Simulation summary

r2SCAN with spin–orbit coupling run on AlAsS4 (space group I-4, tetragonal) finished: bandgap (r2SCAN, SOC included) = 1.89 eV
r2SCAN with spin–orbit coupling run on Ba2YHO3 (space group P4/nmm, tetragonal) finished: bandgap (r2SCAN, SOC included) = 3.74 eV
r2SCAN with spin–orbit coupling run on CuAuSeS3 (space group P21/m, monoclinic) finished: bandgap (r2SCAN, SOC included) = 0.55 eV
r2SCAN with spin–orbit coupling run on C5H4CdN10 (space group P-1) finished: bandgap (r2SCAN, SOC included) = 2.75 eV
r2SCAN with spin–orbit coupling run on C18H11F (space group P21, monoclinic) finished: bandgap (r2SCAN, SOC included) = 1.77 eV
r2SCAN with spin–orbit coupling run on K6Te2Se (space group Immm) finished: bandgap (r2SCAN, SOC included) = 2.38 eV
r2SCAN with spin–orbit coupling run on BaZrCl6 (space group C2/c, monoclinic) finished: bandgap (r2SCAN, SOC included) = 3.77 eV
r2SCAN with spin–orbit coupling run on HgPdTeO6 (space group P-31c) finished: bandgap (r2SCAN, SOC included) = 1.65 eV